Computed values

- URhPtGaSi in P4/nmm: r²SCAN average volume per atom 18 Å³/atom
- triclinic Bi2AlS2Cl5 in P-1, triclinic: PBE average volume per atom 34 Å³/atom
- LiRh2Ge in Fm-3m: r²SCAN average volume per atom 13 Å³/atom
- FrVOF3 in P4bm: r2SCAN+rVV10 average volume per atom 16 Å³/atom